Simulation summary

The (001) surface of Zr8Cu (space group I4/mmm) (4.2 Å film) was studied in DFT-r2SCAN, where its density of states within about 0.2 eV of the Fermi energy equals 0.991 states/eV per atom.

the (110) Ti4HfC5 surface (space group I4/mmm) (4.4 Å slab) was studied in DFT-PBEsol, where its work function Φ equals 3.78 eV.

A neutral H vacancy in KBaCoH6 (space group F-43m) (36-atom cell) was studied in DFT-PBEsol, where its total magnetic moment per cell equals 1 μB and its largest atomic spin magnetic moment equals 0.454 μB.

Within DFT-PBEsol, a neutral H interstitial in HfSnSi2O8 (space group Cmmm) (48-atom cell, from the pure elements) is found to have an E_form of 1.74 eV.

Ni2CoMo (space group I4/mmm) was studied in EAM (force field), where its lowest optical phonon frequency at Γ (imaginary shown as negative) equals 136.2 cm-1.

Within HISS, the (100) Sn2InY2 surface (space group P4/mbm) (3.9 Å slab) (remark: doubtful) is found to have a density of states within about 0.2 eV of the Fermi energy of 0.678 states/eV per atom.

Within DFT (LDA), the neutral Ge vacancy (VGe) (9-fold site) in Ca5Ge3H (space group I4/mcm) (36 atoms per supercell) is found to have a density of states within about 0.4 eV of the Fermi energy of 0.427 states/eV per atom.

CdTe (space group Pmmn) was studied in MVS, where its computed widest band gap in the vicinity of the Fermi level equals 2.252 eV and its computed gap between the highest occupied and lowest unoccupied levels equals 2.252 eV. In the lab, CdTe (F-43m) shows a band gap of 1.45 eV (bulk).

Substitutional Pt on the Ni site (PtNi) (site 2 of 3) in BiIn2Ni8 (space group P4/mmm) (site fraction 1/32) was studied in MACE-MPA-0 (machine-learned potential), where its substitution energy equals -0.53 eV.

Within DFT-r2SCAN, the (010) Au5PdCa6 surface (space group Cmmm) (22.6 Å slab) is found to have a surface energy σ of 0.71 J/m^2.

HfZnCuLiS4 (space group P222) was studied in DFT-r2SCAN, where its Hill shear modulus equals 19.70 GPa, its VRH-averaged elastic modulus E equals 53.36 GPa, its ω_max(Γ) of the simulation cell equals 384.9 cm-1, its ΔE_mix vs. P-42m Cu2ZnHfS4 and P-42m Li2ZnHfS4 equals 4.923 meV per atom, its Voigt-Reuss-Hill Poisson ratio ν_VRH equals 0.354 and its longitudinal sound velocity vl (polycrystalline) equals 4.407 km s⁻¹.

Within DFT-r2SCAN, the (001) surface of YS2 (space group P21/c) (15.4 Å film) is found to have a VBM depth below vacuum of 5.55 eV.

A neutral S-on-Te antisite defect (STe) (next to 2 Nb and 1 W) in a sheet of WNbS2Te2 (36 atoms per supercell) was studied in SOGGA (remark: doubtful), where its work function Φ equals 4.97 eV.

Within DFT-PBEsol, the (100) AlCo2U2 surface (space group P4/mbm) (14.0 Å slab) is found to have an average nearest-neighbor distance ⟨dNN⟩ of 2.537 Å, a z_max − z_min of the slab's atomic positions of 12.72 Å and a shortest interatomic distance of 2.461 Å.

Within DFT-PBEsol, a thin film exposing the (10-10) face of Ti2Ge (≈12 Å thick, Ti → Ni substitution at the outermost Ti sites) is found to have an average nearest-neighbor distance ⟨dNN⟩ of 2.503 Å, an out-of-plane distance between the outermost atoms of 10.24 Å and a shortest interatomic distance between a substituted site and the remainder of the film of 2.259 Å.

Within DFT-HSE06, the neutral Ti vacancy (VTi) in a sheet of TiHfSSe3 (36-atom supercell, referenced to the pure elements) (remark: doubtful: it includes the strain energy of another functional's geometry) is found to have an E_form of 6.04 eV.

Within DFT-PBEsol, a thin film exposing the (010) face of AlZn2Au2 (around 14 Å in thickness, indices relative to the ordered structure's axes, outermost Au exchanged for Cu) (remark: doubtful: the cells may differ in a second way, such as a distortion that only some of them made, so their differences needn't come from the stated change) is found to have a density of states within about 0.2 eV of the Fermi energy of 0.314 states/eV per atom.

the (100) AgIBr2 surface (space group C2/m) (3.7 Å slab) was studied in DFT-PBEsol, where its surface energy σ equals 0.10 J/m^2.

Substitutional N on the O site (NO) (next to 3 Ga) in Ga2InScO6 (space group Cm) (site fraction 1/18) was studied in SCAN+rVV10, where its total magnetic moment per cell equals 1 μB and its largest atomic spin magnetic moment equals 0.626 μB.

BiInMg (space group F-43m) was studied in PET-OMAD-S (machine-learned potential), where its lowest optical phonon frequency at Γ (imaginary shown as negative) equals 60.35 cm-1.

Within DFT-r2SCAN, the (110) HgMgSe2 surface (space group I-42d) (10.6 Å slab) is found to have a VBM depth below vacuum of 6.05 eV.

Within DFT-r2SCAN, Sn4GeSi3 (space group R3m) (remark: doubtful: the average over energy may be far from the value at the Fermi level itself, and can even change the other way) is found to have a density of states within about 0.4 eV of the Fermi energy of 0.166 states/eV per atom.

Within TASK, substitutional Li on the Na site (LiNa) in NaO3Cl (space group P213) (site fraction 1/8) is found to have a computed widest band gap in the vicinity of the Fermi level of 6.904 eV and a computed gap between the highest occupied and lowest unoccupied levels of 6.904 eV.

Al3InP3Sb (space group R3m) was studied in DFT-PBEsol, where its ΔHf equals -0.32 eV atom⁻¹.

Cs2CaCl2I2 (space group I4/mmm) was studied in PBEsol+D3(BJ), where its bulk modulus B equals 21 GPa.

Ta3GaC2 (space group P63/mmc) was studied in r²SCAN+SOC, where its density of states within about 0.4 eV of the Fermi energy equals 0.204 states/eV per atom.

the (10-10) Ga2VZr6 surface (space group P-62m) (19.6 Å slab) was studied in optB88-vdW, where its density of states within about 0.2 eV of the Fermi energy equals 1.071 states/eV per atom.

Within DFT-r2SCAN, substitutional Sn on the Y site (Sn_Y) in scheelite-type yttrium orthovanadate (space group I41/a) (site fraction 1/4) is found to have a lattice parameter along the a axis of 5.000 Å, a c of 11.14 Å, an avg. dopant–NN distance (8 neighbors) of 2.309 Å and a lattice volume change on a per-atom basis of -1.599 %.

Within HSE12s, the (001) MoNbSi surface (space group Pnma) (16.1 Å slab) (remark: doubtful: it includes the strain energy of another functional's geometry) is found to have a surface energy σ of 2.73 J/m^2.

Within DFT-PBEsol, substitutional C on the N site (CN) in P4N3Cl11 (space group R3) (site fraction 1/6) is found to have a substitution energy of 3.72 eV.

Within DFT-PBEsol, the (100) surface of Ni5Al3 (space group Pbam) (9.9 Å film) is found to have a work function Φ of 4.49 eV.

InNbTi2 (space group Fm-3m) was studied in DFT-PBEsol, where its ΔHf equals -0.14 eV atom⁻¹.